Calculated properties

| Crystal | Symmetry | Case | Functional | Density of states within about 0.2 eV of the Fermi level [states/eV per atom] |
|---|---|---|---|---|
| Pt-Cu-Sn compound Pt4CuSn | No. 12 | (100) face, film thickness 8.8 Å | TASK | 0.597 |
| MgWRh2 | P4/mmm | (110) surface, 8.1 Å film | r²SCAN+SOC | 0.722 |